Computed values

polar Pca2₁ phase of HfO2 with 12.5 cat.% Gd and compensating vacancies on 3.12% of O sites, epitaxially strained to the (111) plane of the polar phase at -2% biaxial strain, in its own lowest-energy orientation, single Hf28Gd4O62 SQS by r²SCAN+rVV10 -> CN_eff(Gd) 6.9, average length of bonds to Gd 2.309 Å, CN_eff(Hf) 6.6, average length of bonds to Hf 2.117 Å, CN_eff(O) 3.4, average length of bonds to O 2.130 Å